DFT results

We ran r2SCAN with the gap of HSE06, with independent particles on Al3GaAs4 (P-43m) and found that its largest principal static electronic refractive index n(0) is 2.92 and its single-oscillator energy E0 is 4.9 eV.
We ran r2SCAN with the gap of HSE06, with independent particles on Ba8Zr3Sb4O24 (P-3m1) and found that its largest principal static electronic refractive index n(0) is 1.99 and its single-oscillator energy E0 is 10.0 eV.
When MgCd7O8 (Fm-3m) is calculated with r2SCAN with the gap of HSE06, with independent particles, the largest principal static electronic refractive index n(0) is 2.20 and the single-oscillator energy E0 is 6.1 eV.
When strontium zinc tantalate (P-3m1) (gap: own) is calculated with r2SCAN, with independent particles, the largest principal static electronic refractive index n(0) is 2.09 and the single-oscillator energy E0 is 8.2 eV.
We ran r2SCAN+U with the gap of G0W0 from r2SCAN, with independent particles on m-hafnium oxide (gap: G0W0) and found that its largest principal static electronic refractive index n(0) is 2.06 and its single-oscillator energy E0 is 11.3 eV.
When TaHfSrNaO6 (Pc) is calculated with r2SCAN with the gap of HSE06, with independent particles, the largest principal static electronic refractive index n(0) is 2.00 and the single-oscillator energy E0 is 9.2 eV.
When ZnWO4 (P2/c) is calculated with r2SCAN+rVV10 with the gap of HSE06, with independent particles, the largest principal static electronic refractive index n(0) is 2.29 and the single-oscillator energy E0 is 7.9 eV.
When TiCaGeO5 (C2/c) is calculated with r2SCAN with the gap of HSE06, with independent particles, the largest principal static electronic refractive index n(0) is 2.07 and the single-oscillator energy E0 is 7.6 eV.
We ran r2SCAN with the gap of HSE06, with independent particles on double perovskite NbScSr2O6 (P2_1/c) and found that its largest principal static electronic refractive index n(0) is 2.06 and its single-oscillator energy E0 is 8.7 eV.
When PbCaTe2 (P4/mmm) is calculated with r2SCAN+rVV10 with the gap of HSE06, with independent particles, the largest principal static electronic refractive index n(0) is 3.65 and the single-oscillator energy E0 is 2.8 eV.
We ran r2SCAN with the gap of HSE06, with independent particles on Mg3Zr2O7 (Cmcm) and found that its largest principal static electronic refractive index n(0) is 1.93 and its single-oscillator energy E0 is 9.4 eV.
When Mg3CaSi4O12 (C2) is calculated with r2SCAN with the gap of HSE06, with independent particles, the largest principal static electronic refractive index n(0) is 1.64 and the single-oscillator energy E0 is 13.8 eV.
We ran r2SCAN with the gap of HSE06, with independent particles on CuAsS2 (Pnma) and found that its largest principal static electronic refractive index n(0) is 3.55 and its single-oscillator energy E0 is 3.5 eV.
When Al2Cd5Te8 (I-4m2) is calculated with r2SCAN+rVV10 with the gap of HSE06, with independent particles, the largest principal static electronic refractive index n(0) is 2.70 and the single-oscillator energy E0 is 4.7 eV.
When GaSiO3 (P-31m) is calculated with r2SCAN with the gap of HSE06, with independent particles, the largest principal static electronic refractive index n(0) is 1.81 and the single-oscillator energy E0 is 9.8 eV.
We ran r2SCAN+rVV10 with the gap of HSE06, with independent particles on AlZn2AgTe4 (I-42m) and found that its largest principal static electronic refractive index n(0) is 2.74 and its single-oscillator energy E0 is 4.9 eV.
We ran r2SCAN with the gap of HSE06, with independent particles on paraelectric lead bismuth niobate and found that its largest principal static electronic refractive index n(0) is 2.46 and its single-oscillator energy E0 is 7.1 eV.
We ran r2SCAN with the gap of HSE06, with independent particles on ferroelectric LiTaO3 (R3c) and found that its largest principal static electronic refractive index n(0) is 2.09 and its single-oscillator energy E0 is 8.8 eV.
We ran r2SCAN with the gap of HSE06, with independent particles on pyrochlore yttrium pyrogermanate and found that its largest principal static electronic refractive index n(0) is 1.95 and its single-oscillator energy E0 is 11.0 eV.
When MgSb2Te4 (R-3m) is calculated with r2SCAN with the gap of HSE06, with independent particles, the largest principal static electronic refractive index n(0) is 4.45 and the single-oscillator energy E0 is 2.3 eV.
When Sn2TiO6 (P4_2/mnm) is calculated with r2SCAN with the gap of HSE06, with independent particles, the largest principal static electronic refractive index n(0) is 2.15 and the single-oscillator energy E0 is 8.4 eV.
We ran r2SCAN with the gap of HSE06, with independent particles on SnTi2CaO6 (Pmc2_1) and found that its largest principal static electronic refractive index n(0) is 2.42 and its single-oscillator energy E0 is 6.3 eV.
We ran r2SCAN with the gap of HSE06, with independent particles on InZn2AgTe4 (I-42m) and found that its largest principal static electronic refractive index n(0) is 2.86 and its single-oscillator energy E0 is 4.0 eV.
When gamma-tristrontium tungstate is calculated with r2SCAN with the gap of HSE06, with independent particles, the largest principal static electronic refractive index n(0) is 2.00 and the single-oscillator energy E0 is 8.8 eV.
When Zn2CdMgTe4 (I-42m) is calculated with r2SCAN with the gap of HSE06, with independent particles, the largest principal static electronic refractive index n(0) is 2.59 and the single-oscillator energy E0 is 4.9 eV.
When Bi4Au3La3 (I-43d) is calculated with r2SCAN with the gap of HSE06, with independent particles, the largest principal static electronic refractive index n(0) is 5.08 and the single-oscillator energy E0 is 2.0 eV.
When Ba3TiO5 (I4/mcm) is calculated with r2SCAN with the gap of HSE06, with independent particles, the largest principal static electronic refractive index n(0) is 1.96 and the single-oscillator energy E0 is 9.4 eV.
We ran r2SCAN with the gap of HSE06, with independent particles on AgAsS2 (Pnma) and found that its largest principal static electronic refractive index n(0) is 3.41 and its single-oscillator energy E0 is 3.9 eV.
When half-Heusler BiMgLi (F-43m) is calculated with r2SCAN+rVV10 with the gap of HSE06, with independent particles, the largest principal static electronic refractive index n(0) is 3.17 and the single-oscillator energy E0 is 3.3 eV.
When antimony selenide (Pnma) is calculated with r2SCAN with the gap of HSE06, with independent particles, the largest principal static electronic refractive index n(0) is 4.40 and the single-oscillator energy E0 is 2.8 eV.
When CdCa3O4 (Pm-3m) is calculated with r2SCAN with the gap of HSE06, with independent particles, the largest principal static electronic refractive index n(0) is 1.94 and the single-oscillator energy E0 is 8.6 eV.
We ran r2SCAN with the gap of HSE06, with independent particles on TaNaN2 (Fd-3m) and found that its largest principal static electronic refractive index n(0) is 3.05 and its single-oscillator energy E0 is 3.3 eV.